Computed values

Within r2SCAN, ScPtCuAl (space group F-43m) is found to have a calculated Eg (with SOC) of 0.00 eV.
Within r2SCAN+rVV10, Sn4PSe3 (space group P2/c) is found to have an electron occupation of the 5s subshell per tin atom of 1.8, a normalized first moment of the occupied Sn 5s projected density of states about EF of -6.13 eV, an electron occupation of the 5p subshell per tin atom of 1.9, an electron occupation of the 3p subshell per phosphorus atom of 3.7, a normalized first moment of the occupied P 3p projected density of states about EF of -3.30 eV and an electron occupation of the 4p subshell per selenium atom of 4.5.